1. PbLuCuSe3 in Cmcm: r²SCAN net magnetic moment μ 0.00 μB/atom
2. MoP2 in Cmc21: r2SCAN+rVV10 net magnetic moment μ 0.00 μB/atom
3. LuAs2P3 in P2_1/m, #11: r²SCAN net magnetic moment μ 0.00 μB/atom
4. Ir6GeP2 in P-3m1, #164: r²SCAN net magnetic moment μ 0.00 μB/atom